Computed values

Na3Cu3P2 in R-3m, rhombohedral | r2SCAN | modulus of rigidity (G) 22 GPa | Young's modulus 56 GPa
tetragonal thallium indium selenide | r2SCAN+rVV10 | mass density 7.11 g cm⁻³ | formation energy with respect to competing phases -41 meV per atom | cohesive energy of the solid 3.27 eV/atom [measured: density 7.18 g/cm³ (tetragonal, single crystal, 293 K)]
Na2PtCuSn2 in P21/c, (011) surface | r2SCAN | adsorption energy of the undissociated CO2 molecule with the r²SCAN meta-GGA -0.96 eV
Sc2TaC2 in P-3m1, (10-14) surface | r2SCAN | vacuum work function 3.57 eV
Na2LiBiO4 in P4_2/mnm, tetragonal, neutral O vacancy (V_O) | r2SCAN+rVV10 | net magnetic moment of the vacancy supercell relative to the pristine supercell 0.00 Bohr magnetons
CuSi2P3 in Cc, monoclinic | r2SCAN | electronic part of the relative permittivity at the r²SCAN level 12.67
Mg7Be8InS16 in P1 | r2SCANh | theoretical bandgap 1.48 eV
LiBi2Te4(0001) surface in R-3m, rhombohedral | r2SCAN+rVV10 | vacuum work function 5.58 eV
ZnGeMoO6 in P4_2nm, tetragonal | HSE06 | theoretical bandgap 2.89 eV
Y2MgCd3As2Se4 in Cm | r2SCAN+rVV10 | B0 58 GPa
FeMo(BO3)2 in R-3, rhombohedral | r2SCAN+U | modulus of rigidity (G) 95 GPa | Young's modulus 245 GPa
Zr3In2C2Bi2 in R-3m, rhombohedral | r2SCAN | magnetic moment 0.00 μB per atom